Relaxed structures from a DFT study of these cases:
- an O vacancy with added H near the interface of Al2O3 on Ga-terminated GaAs(001)
- an O vacancy near the interface of Al2O3 on Ga-terminated GaAs(001)

They can include metastable forms and reference structures, such as a clean host or a free molecule. Learned potentials proposed many of the starting structures, and made any amorphous part.

A periodic cell (Al56As48Ga56H3O94, charge +1), relaxed in r2SCAN:
257
Lattice="11.3358 0 0 0 11.3358 0 -0.0466 0.1965 31.2178" pbc="T T T"
O 1.83 4.163 0.191
Ga 8.671 8.683 0.197
Ga 8.154 2.748 0.3
Ga 5.76 5.529 0.34
Ga 2.598 8.797 0.253
Ga 0.146 11.249 0.31
Ga 5.265 0.472 0.493
Ga 2.889 2.94 0.96
As 9.818 4.303 1.4
As 1.266 7.156 1.482
As 7.055 7.285 1.486
As 4.102 10.075 1.712
As 9.905 10.083 1.735
As 1.348 1.375 1.878
As 6.957 1.464 1.89
As 4.372 4.465 1.981
Ga 8.476 5.782 2.92
Ga 11.248 3.001 2.995
Ga 11.324 8.575 3.048
Ga 5.629 8.652 3.01
Ga 2.714 5.884 3.055
Ga 8.479 0.083 3.201
Ga 2.799 0.07 3.282
Ga 5.73 3.005 3.338
As 9.876 7.181 4.436
As 9.876 1.613 4.503
As 1.354 4.396 4.452
As 4.19 7.281 4.464
As 7.027 10.01 4.528
As 4.225 1.562 4.601
As 7.162 4.485 4.565
As 1.346 9.983 4.571
Ga 11.305 0.171 5.908
Ga 2.789 3.02 5.93
Ga 11.313 5.824 5.894
Ga 5.639 5.877 5.892
Ga 8.491 8.611 5.901
Ga 5.67 0.156 5.968
Ga 8.527 3.03 5.968
Ga 2.825 8.657 5.966
As 1.394 1.585 7.335
As 7.089 1.612 7.347
As 4.242 4.446 7.312
As 1.399 7.238 7.343
As 7.06 7.258 7.344
As 9.895 10.083 7.309
As 9.934 4.441 7.365
As 4.233 10.1 7.359
Ga 8.523 0.197 8.736
Ga 5.672 3.05 8.749
Ga 2.852 5.859 8.749
Ga 0.003 8.703 8.744
Ga 5.669 8.709 8.75
Ga 2.836 0.199 8.767
Ga 0.012 3.022 8.753
Ga 8.505 5.865 8.756
As 1.428 4.449 10.141
As 7.099 10.135 10.135
As 4.263 1.634 10.165
As 9.94 1.612 10.166
As 7.099 4.469 10.184
As 4.257 7.307 10.16
As 9.916 7.3 10.166
As 1.426 10.116 10.184
Ga 0.049 5.9 11.546
Ga 0.035 0.229 11.597
Ga 5.719 0.227 11.552
Ga 2.838 3.06 11.559
Ga 8.551 3.057 11.575
Ga 5.716 5.952 11.578
Ga 2.843 8.695 11.611
Ga 8.498 8.742 11.564
As 4.219 4.568 12.899
As 7.139 1.646 12.979
As 1.455 1.656 13.015
As 10.003 4.49 12.974
As 1.418 7.275 13.04
As 7.112 7.384 13.046
As 4.324 10.13 12.956
As 9.936 10.129 12.979
Ga 5.65 3.157 14.201
Ga 2.942 0.217 14.34
Ga 8.642 5.973 14.348
Ga 8.571 0.218 14.397
Ga 0.121 3.166 14.443
Ga 11.305 8.707 14.419
Ga 2.879 5.888 14.479
Ga 5.659 8.786 14.514
As 7.062 4.608 15.547
As 4.314 1.763 15.636
As 1.506 10.093 15.711
As 10.009 1.698 15.794
As 4.161 7.406 15.925
As 7.165 10.237 15.897
As 1.552 4.45 15.999
As 10.015 7.264 15.986
Ga 8.321 3.08 16.844
Ga 0.378 0.448 16.981
Ga 5.899 0.649 17.043
Ga 5.838 6.075 17.047
Ga 8.376 8.585 17.239
Ga 2.937 2.815 17.366
Ga 0.519 6.218 17.417
Ga 2.298 8.418 17.403
O 6.873 7.589 17.715
O 7.148 1.884 17.772
O 1.811 1.315 17.958
O 4.736 0.361 18.408
H 5.625 5.414 18.429
O 8.738 3.822 18.459
O 3.709 3.72 18.713
O 0.206 10.793 18.661
O 2.703 9.748 18.949
O 0.048 5.16 18.972
O 8.996 9.003 18.985
Al 1.876 11.334 19.181
O 4.444 7.628 19.34
Al 6.232 7.743 19.341
Al 7.585 2.423 19.419
H 1.774 7.223 19.501
Al 10.521 9.712 19.559
Al 10.033 3.883 19.653
Al 4.185 9.445 19.925
Al 5.145 0.893 19.969
O 6.067 9.412 20.002
O 9.211 2.158 20.121
O 6.476 3.663 20.142
O 6.876 0.75 20.249
Al 4.495 3.908 20.272
Al 1.206 4.735 20.308
O 7.507 6.846 20.26
O 10.87 8.139 20.313
O 0.298 3.15 20.359
O 1.912 6.785 20.373
Al 8.995 7.798 20.64
Al 7.215 5.154 20.846
O 1.793 0.759 20.86
O 4.377 2.197 20.93
O 9.07 4.799 20.912
Al 3.733 6.864 20.883
O 4.172 11.038 20.873
O 5.076 5.639 21.029
O 10.319 10.719 21.01
O 2.795 4.436 21.082
Al 7.031 10.464 21.09
Al 9.644 0.987 21.247
Al 0.365 7.114 21.498
O 3.831 8.57 21.473
Al 0.866 2.083 21.601
O 8.267 9.151 21.556
O 0.271 5.336 21.718
Al 3.341 1.033 21.795
O 9.818 7.07 22.235
O 8.439 0.261 22.281
O 10.724 1.627 22.517
Al 9.907 5.177 22.469
Al 9.4 10.066 22.517
O 6.959 5.138 22.627
Al 4.907 9.179 22.712
O 6.173 10.453 22.709
O 2.09 2.582 22.789
O 3.369 6.409 22.8
Al 2.87 4.432 22.895
Al 5.332 5.958 23.025
O 6.025 7.785 23.003
O 0.955 7.689 23.073
O 6.564 1.972 23.307
O 9.011 3.653 23.336
O 3.865 0.565 23.43
O 4.563 4.237 23.402
Al 7.221 3.643 23.534
O 10.633 9.595 23.65
Al 7.434 0.297 23.746
Al 2.576 7.664 23.828
O 3.616 9.192 23.941
Al 9.823 2.24 23.968
Al 10.631 7.45 23.955
O 10.607 5.657 24.097
Al 7.216 8.487 24.13
O 8.237 9.978 24.212
O 1.418 0.608 24.349
Al 5.181 1.416 24.25
O 2.027 4.328 24.514
Al 1.522 2.491 24.61
Al 2.951 10.773 24.617
O 8.742 7.646 24.742
Al 0.316 10.633 24.687
O 8.682 1.215 24.828
O 11.111 2.922 24.931
O 5.197 6.176 24.856
O 6.349 0.329 25.212
O 6.691 4.056 25.151
Al 4.886 4.352 25.205
O 1.641 9.691 25.299
O 4.508 2.543 25.374
Al 10.761 4.615 25.466
O 2.221 7.041 25.505
Al 9.474 9.281 25.497
O 6.124 8.823 25.574
O 10.962 8.023 25.685
O 10.432 10.75 25.922
Al 2.187 5.302 26.044
O 3.958 11.342 25.981
Al 5.716 7.167 26.203
O 1.973 2.249 26.398
O 9.291 5.016 26.374
Al 1.276 8.321 26.351
Al 5.615 10.381 26.396
Al 7.746 1.057 26.454
Al 3.655 1.693 26.62
O 3.77 4.75 26.556
Al 8.848 6.988 26.558
Al 7.475 4.45 26.7
O 0.565 5.061 26.743
O 7.208 6.372 26.717
O 7.877 2.691 27.039
O 8.776 8.824 27.067
O 4.557 7.131 27.51
O 6.644 11.385 27.604
Al 10.468 11.031 27.652
Al 0.812 2.229 27.803
O 9.006 0.629 27.871
O 6.009 4.405 27.851
O 2.057 8.859 27.864
O 4.787 9.728 27.854
O 0.659 0.475 28.035
O 10.607 3.068 28.014
O 9.797 6.82 28.052
O 4.334 1.627 28.214
Al 10.284 5.077 28.165
Al 4.472 5.435 28.207
Al 3.737 8.401 28.436
Al 8.944 2.577 28.467
O 10.964 9.597 28.507
O 8.574 4.417 28.808
Al 9.582 8.482 28.791
Al 4.782 11.229 28.768
O 2.892 5.391 28.889
Al 1.401 10.269 28.934
O 1.832 2.789 29.126
Al 6.89 4.784 29.333
O 2.992 11.243 29.277
Al 7.642 11.399 29.255
Al 3.119 1.674 29.54
O 0.039 5.292 29.588
Al 1.676 4.562 29.731
O 5.584 5.95 29.722
O 8.393 9.785 29.712
O 8.217 1.801 29.921
O 3.587 8.422 30.126
O 5.965 11.394 30.078
H 10.791 0.919 30.362
O 9.775 7.7 30.495
O 1.169 10.097 30.711
O 3.947 1.97 31.038
O 6.885 4.235 30.988
Ga 10.858 6.24 31.162

A periodic cell (Al56As48Ga56H3O94, charge +1), relaxed in r2SCAN:
257
Lattice="11.3358 0 0 0 11.3358 0 -0.0466 0.1965 31.2178" pbc="T T T"
O 1.823 4.164 0.187
Ga 8.661 8.682 0.177
Ga 2.586 8.792 0.246
Ga 8.146 2.75 0.291
Ga 5.754 5.523 0.334
Ga 0.136 11.242 0.308
Ga 5.255 0.47 0.495
Ga 2.878 2.938 0.961
As 9.814 4.298 1.392
As 1.255 7.146 1.471
As 7.051 7.28 1.479
As 4.094 10.068 1.708
As 9.896 10.071 1.729
As 1.342 1.367 1.877
As 6.953 1.462 1.884
As 4.369 4.458 1.978
Ga 8.473 5.776 2.914
Ga 11.243 2.994 2.992
Ga 2.708 5.877 3.049
Ga 5.625 8.643 3.005
Ga 11.319 8.564 3.041
Ga 8.473 0.075 3.195
Ga 2.796 0.061 3.281
Ga 5.726 2.998 3.338
As 9.875 7.169 4.436
As 9.874 1.601 4.5
As 1.353 4.385 4.45
As 4.189 7.269 4.462
As 7.027 9.998 4.527
As 4.225 1.549 4.602
As 7.163 4.475 4.563
As 1.344 9.971 4.568
Ga 11.305 0.158 5.906
Ga 2.79 3.007 5.931
Ga 11.313 5.812 5.894
Ga 5.639 5.864 5.891
Ga 8.493 8.599 5.901
Ga 5.67 0.141 5.97
Ga 8.526 3.017 5.967
Ga 2.826 8.645 5.963
As 1.397 1.568 7.337
As 7.093 1.595 7.35
As 4.247 4.43 7.314
As 1.404 7.222 7.345
As 7.065 7.241 7.346
As 9.901 10.068 7.312
As 9.937 4.424 7.366
As 4.237 10.081 7.362
Ga 8.527 0.178 8.74
Ga 0.013 8.689 8.749
Ga 2.84 0.18 8.77
Ga 0.016 3.005 8.756
Ga 5.676 3.031 8.753
Ga 2.857 5.842 8.752
Ga 8.509 5.846 8.76
Ga 5.675 8.689 8.754
As 1.435 4.429 10.145
As 7.105 10.114 10.141
As 4.27 1.611 10.169
As 9.949 1.59 10.171
As 7.107 4.445 10.192
As 4.267 7.283 10.168
As 9.924 7.283 10.167
As 1.44 10.095 10.198
Ga 0.06 5.886 11.547
Ga 0.044 0.209 11.607
Ga 5.725 0.203 11.561
Ga 2.842 3.033 11.561
Ga 8.558 3.027 11.584
Ga 5.723 5.924 11.588
Ga 2.865 8.675 11.627
Ga 8.51 8.722 11.568
As 4.23 4.527 12.907
As 1.466 1.633 13.028
As 7.149 1.61 12.994
As 10.014 4.471 12.969
As 1.435 7.254 13.045
As 4.349 10.108 12.986
As 9.946 10.107 12.989
As 7.125 7.361 13.05
Ga 5.651 3.108 14.216
Ga 8.645 5.942 14.345
Ga 2.945 0.186 14.362
Ga 8.584 0.188 14.422
Ga 0.132 3.158 14.443
Ga -0.007 8.697 14.423
Ga 2.896 5.857 14.478
Ga 5.704 8.764 14.545
As 7.069 4.57 15.547
As 4.332 1.712 15.669
As 1.52 10.064 15.746
As 10.008 1.696 15.785
As 4.187 7.376 15.918
As 1.554 4.442 16.002
As 10.071 7.197 15.969
As 7.238 10.19 15.982
Ga 8.305 3.039 16.858
Ga 0.369 0.449 16.958
Ga 5.857 6.038 17.041
Ga 5.895 0.576 17.091
Ga 2.928 2.821 17.343
Ga 8.48 8.455 17.279
Ga 2.279 8.292 17.398
Ga 0.569 6.221 17.465
O 6.923 7.569 17.735
O 7.123 1.851 17.798
O 1.811 1.32 17.926
H 5.626 5.432 18.443
O 4.726 0.205 18.453
O 8.707 3.812 18.459
O 3.708 3.7 18.697
O 0.13 10.893 18.671
O -0.01 5.217 18.982
O 2.585 9.749 19.023
O 4.387 7.688 19.24
O 9.309 8.634 19.186
Al 1.827 11.384 19.179
Al 6.147 7.759 19.297
Al 7.556 2.423 19.437
Al 10.015 3.939 19.639
Al 10.642 9.722 19.643
Al 4.142 9.476 19.898
Al 5.109 0.853 19.989
H 1.367 8.776 19.97
O 6.052 9.412 20.009
O 6.428 3.635 20.147
O 9.168 2.191 20.159
O 6.84 0.737 20.265
O 0.268 3.199 20.321
Al 4.421 3.868 20.289
Al 1.247 4.813 20.303
O 7.323 6.844 20.294
O 1.962 6.55 20.379
O 0.483 8.607 20.372
Al 8.757 7.761 20.701
O 1.763 0.801 20.847
Al 7.093 5.142 20.837
Al 3.663 6.851 20.76
O 4.359 2.155 20.93
O 9.004 4.887 20.878
O 4.146 11.01 20.935
O 4.987 5.61 20.969
O 10.216 10.696 21.031
O 2.76 4.247 21.124
Al 6.964 10.482 21.138
Al 9.609 0.998 21.255
Al 0.587 7.104 21.444
O 3.791 8.529 21.423
Al 0.853 2.158 21.575
O 8.161 9.145 21.626
O 0.265 5.313 21.745
Al 3.293 1.044 21.826
O 10.005 7.26 21.923
O 8.391 0.276 22.287
Al 9.92 5.188 22.39
O 10.711 1.642 22.496
Al 9.332 10.071 22.547
O 6.889 5.158 22.614
Al 4.837 9.18 22.67
O 2.064 2.536 22.828
O 3.371 6.369 22.849
O 6.13 10.437 22.755
Al 2.859 4.424 22.909
Al 5.262 5.976 23.038
O 5.959 7.793 22.997
O 1 7.67 23.093
O 6.536 1.99 23.305
O 8.985 3.677 23.28
O 4.55 4.215 23.426
O 3.839 0.575 23.454
Al 7.192 3.669 23.519
O 10.616 9.575 23.63
Al 7.415 0.348 23.764
Al 9.8 2.275 23.938
Al 2.599 7.633 23.86
Al 10.678 7.556 23.883
O 3.575 9.198 23.922
O 10.486 5.766 24.012
Al 7.154 8.557 24.086
O 8.22 10.031 24.216
Al 5.154 1.441 24.254
O 1.383 0.602 24.375
O 1.985 4.339 24.515
Al 1.484 2.491 24.613
Al 2.924 10.774 24.63
O 8.705 7.699 24.663
Al 0.294 10.622 24.69
O 8.668 1.26 24.822
O 11.082 2.982 24.887
O 5.179 6.181 24.874
O 6.688 4.069 25.145
O 6.331 0.36 25.223
Al 4.882 4.357 25.222
O 1.616 9.689 25.319
O 4.503 2.55 25.404
Al 10.738 4.691 25.376
O 2.212 7.045 25.537
Al 9.43 9.287 25.482
O 6.099 8.849 25.565
O 10.933 8.025 25.663
O 10.395 10.751 25.905
Al 2.166 5.303 26.048
O 3.933 11.343 25.994
Al 5.717 7.186 26.2
O 9.278 5.036 26.32
O 1.946 2.259 26.399
Al 1.245 8.317 26.363
Al 5.594 10.399 26.398
Al 7.726 1.077 26.453
Al 8.853 6.992 26.505
Al 3.63 1.697 26.627
O 3.745 4.749 26.559
Al 7.474 4.471 26.69
O 0.516 5.101 26.699
O 7.211 6.391 26.701
O 7.86 2.707 27.038
O 8.748 8.82 27.046
O 4.555 7.14 27.509
Al 10.446 11.032 27.637
O 6.627 11.398 27.607
Al 0.792 2.226 27.806
O 5.996 4.429 27.831
O 8.991 0.638 27.861
O 2.041 8.856 27.872
O 4.775 9.736 27.858
O 0.638 0.473 28.029
O 10.597 3.079 28.002
O 9.803 6.827 28.009
Al 10.297 5.087 28.114
O 4.312 1.631 28.222
Al 4.454 5.444 28.197
Al 3.727 8.404 28.434
Al 8.933 2.597 28.456
O 10.944 9.593 28.484
O 8.562 4.442 28.767
Al 9.563 8.474 28.762
Al 4.765 11.235 28.773
O 2.869 5.398 28.877
Al 1.381 10.267 28.928
O 1.813 2.788 29.127
Al 7.63 11.408 29.246
Al 6.881 4.799 29.314
O 2.972 11.242 29.281
Al 3.099 1.672 29.546
O 0.029 5.292 29.565
Al 1.663 4.563 29.727
O 5.564 5.948 29.719
O 8.381 9.79 29.698
O 8.211 1.813 29.911
O 3.584 8.42 30.126
O 5.955 11.4 30.078
H 10.782 0.917 30.364
O 9.753 7.691 30.468
O 1.149 10.085 30.704
O 3.933 1.966 31.042
O 6.889 4.243 30.968
Ga 10.84 6.237 31.138

A periodic cell (Al56As48Ga56H3O94, charge +1), relaxed in r2SCAN:
257
Lattice="11.3358 0 0 0 11.3358 0 -0.0466 0.1965 31.2178" pbc="T T T"
O 1.79 4.134 0.239
Ga 8.666 8.687 0.201
Ga 8.153 2.751 0.298
Ga 5.769 5.525 0.338
Ga 2.599 8.794 0.259
Ga 0.145 11.237 0.321
Ga 5.267 0.465 0.509
Ga 2.88 2.922 0.985
As 9.822 4.291 1.397
As 1.271 7.142 1.482
As 7.063 7.27 1.494
As 4.109 10.056 1.719
As 9.91 10.063 1.748
As 1.349 1.346 1.897
As 6.968 1.452 1.892
As 4.38 4.449 1.976
Ga 8.478 5.755 2.917
Ga 11.244 2.977 2.988
Ga 2.713 5.855 3.044
Ga 11.325 8.545 3.049
Ga 5.63 8.623 3.008
Ga 8.477 0.058 3.2
Ga 2.801 0.035 3.29
Ga 5.729 2.98 3.335
As 1.358 4.359 4.442
As 9.881 7.142 4.436
As 9.879 1.578 4.5
As 4.194 7.241 4.457
As 7.032 9.974 4.524
As 4.231 1.524 4.602
As 7.167 4.449 4.563
As 1.351 9.941 4.574
Ga 11.302 0.125 5.897
Ga 2.784 2.974 5.919
Ga 5.636 5.832 5.88
Ga 11.314 5.774 5.883
Ga 8.49 8.566 5.891
Ga 5.67 0.106 5.962
Ga 8.524 2.982 5.959
Ga 2.828 8.602 5.957
As 1.394 1.528 7.325
As 7.094 1.554 7.339
As 4.243 4.393 7.299
As 1.405 7.176 7.332
As 7.063 7.204 7.334
As 4.241 10.033 7.349
As 9.898 10.028 7.299
As 9.939 4.382 7.355
Ga 2.832 0.123 8.738
Ga 8.523 0.131 8.725
Ga 0.006 2.953 8.743
Ga 5.666 2.985 8.724
Ga 2.849 5.791 8.738
Ga 8.502 5.798 8.733
Ga 0.003 8.635 8.72
Ga 5.671 8.639 8.746
As 4.265 1.545 10.126
As 1.432 4.369 10.13
As 9.923 7.224 10.138
As 7.106 10.063 10.129
As 9.939 1.537 10.162
As 7.098 4.393 10.157
As 4.259 7.227 10.157
As 1.426 10.038 10.162
Ga 5.718 0.158 11.531
Ga 2.83 2.938 11.518
Ga 0.043 5.817 11.518
Ga 8.512 8.654 11.537
Ga 0.033 0.136 11.578
Ga 8.531 2.977 11.556
Ga 5.713 5.852 11.561
Ga 2.843 8.624 11.589
As 4.248 4.389 12.854
As 9.99 4.403 12.939
As 4.315 10.074 12.937
As 1.46 1.542 13.001
As 7.126 1.565 12.977
As 1.421 7.189 13.004
As 7.122 7.291 13.005
As 9.936 10.043 12.968
Ga 5.639 3.024 14.266
Ga 2.878 5.709 14.347
Ga 8.626 5.871 14.32
Ga 2.952 0.136 14.371
Ga 8.553 0.132 14.376
Ga 0.077 3.029 14.381
Ga -0.014 8.633 14.397
Ga 5.691 8.729 14.433
As 7.078 4.503 15.554
As 4.262 7.19 15.718
As 1.559 9.969 15.744
As 4.303 1.649 15.762
As 9.992 1.582 15.782
As 1.501 4.335 15.888
As 9.992 7.186 15.927
As 7.151 10.155 15.884
Ga 8.305 2.961 16.865
Ga 2.256 7.837 16.934
Ga 0.373 0.335 16.957
Ga 5.895 6.007 17.054
Ga 5.883 0.484 17.165
Ga 8.414 8.532 17.213
Ga 0.42 6.042 17.305
Ga 2.853 2.84 17.358
O 6.904 7.535 17.688
O 7.089 1.813 17.832
O 1.734 1.33 17.955
O 8.726 3.784 18.436
H 5.521 5.374 18.398
O 4.788 11.345 18.606
O 3.558 3.78 18.717
O 0.122 10.818 18.687
O 0.01 5.163 18.899
O 8.982 9.027 18.927
O 4.48 7.879 19.126
Al 1.659 0.195 19.31
Al 6.277 7.865 19.303
H 2.007 9.176 19.261
O 2.561 9.966 19.281
Al 7.566 2.454 19.46
Al 10.431 9.741 19.609
Al 10.02 3.932 19.653
Al 4.306 9.671 19.854
Al 5.144 0.914 20.069
O 6.444 3.717 20.114
O 6.158 9.487 20.055
O 9.202 2.211 20.157
O 6.873 0.831 20.308
Al 4.395 3.983 20.268
Al 1.244 4.898 20.27
O 1.975 6.741 20.287
O 7.471 6.911 20.263
O 0.285 3.268 20.37
O 10.831 8.191 20.396
Al 3.718 7.013 20.59
Al 7.174 5.208 20.813
Al 8.982 7.769 20.769
O 1.762 0.914 20.926
O 4.346 2.257 20.897
O 9.034 4.875 20.879
O 4.956 5.723 20.867
O 10.355 10.799 21.036
O 4.201 11.107 21.05
Al 7.095 10.546 21.143
O 2.733 4.375 21.151
Al 9.685 1.067 21.289
Al 0.614 7.199 21.371
O 3.901 8.612 21.352
O 8.322 9.236 21.534
O 0.206 5.482 21.636
Al 0.876 2.278 21.652
Al 3.317 1.163 21.885
O 8.463 0.319 22.296
O 9.635 7.108 22.341
Al 9.894 5.281 22.444
O 10.737 1.75 22.545
Al 9.429 10.123 22.543
O 6.862 5.204 22.574
Al 4.897 9.272 22.633
O 6.215 10.509 22.742
O 2.128 2.604 22.86
Al 2.892 4.543 22.938
O 3.387 6.442 22.9
O 0.977 7.756 23.022
O 6.002 7.866 23.008
Al 5.274 6.074 23.058
O 6.577 2.037 23.321
O 8.987 3.751 23.329
O 4.577 4.289 23.441
O 3.884 0.672 23.499
Al 7.191 3.736 23.514
O 10.664 9.635 23.652
Al 7.451 0.351 23.764
Al 2.582 7.73 23.828
Al 10.652 7.497 23.903
O 3.596 9.283 23.861
Al 9.805 2.344 23.986
O 10.662 5.708 24.077
Al 7.198 8.546 24.147
O 8.26 10.023 24.219
Al 5.215 1.499 24.296
O 1.421 0.649 24.384
O 2.014 4.379 24.536
Al 1.524 2.534 24.644
Al 2.965 10.835 24.63
Al 0.331 10.665 24.708
O 8.699 1.273 24.836
O 8.706 7.694 24.797
O 5.241 6.24 24.897
O 11.112 2.985 24.954
O 6.374 0.385 25.237
O 6.72 4.128 25.153
Al 4.914 4.42 25.24
O 1.667 9.73 25.315
O 4.563 2.609 25.447
Al 10.79 4.689 25.46
O 2.226 7.1 25.508
Al 9.477 9.301 25.511
O 6.128 8.877 25.606
O 10.97 8.061 25.662
O 10.439 10.773 25.934
Al 2.193 5.364 26.04
O 3.972 11.384 26.012
Al 5.745 7.22 26.25
O 1.992 2.292 26.424
O 9.311 5.063 26.372
Al 1.276 8.362 26.356
Al 5.621 10.431 26.414
Al 7.761 1.099 26.464
Al 3.676 1.738 26.65
O 3.768 4.819 26.575
Al 8.86 7.025 26.573
Al 7.499 4.493 26.708
O 0.576 5.125 26.763
O 7.225 6.413 26.787
O 7.895 2.732 27.049
O 8.799 8.867 27.101
O 4.564 7.163 27.541
O 6.65 11.429 27.627
Al 10.473 11.053 27.661
Al 0.823 2.251 27.82
O 9.017 0.66 27.88
O 6.02 4.43 27.857
O 2.061 8.886 27.877
O 4.799 9.761 27.873
O 0.666 0.498 28.046
O 10.627 3.101 28.024
O 9.835 6.855 28.055
Al 10.323 5.112 28.157
Al 4.49 5.463 28.229
O 4.34 1.657 28.251
Al 3.744 8.438 28.448
Al 8.963 2.614 28.473
O 10.975 9.628 28.531
O 8.599 4.453 28.813
Al 9.598 8.507 28.801
Al 4.794 11.261 28.785
Al 1.406 10.291 28.944
O 2.955 5.359 28.988
O 1.829 2.793 29.159
Al 6.915 4.815 29.331
O 2.999 11.255 29.295
Al 7.653 11.425 29.263
Al 3.119 1.683 29.565
O 0.066 5.314 29.598
O 5.628 5.993 29.73
O 8.401 9.81 29.734
Al 1.689 4.559 29.775
O 8.232 1.825 29.925
O 3.594 8.426 30.138
O 5.976 11.41 30.097
H 10.783 0.915 30.384
O 9.776 7.708 30.504
O 1.177 10.099 30.724
O 6.887 4.234 30.98
O 3.943 1.96 31.07
Ga 10.858 6.247 31.162
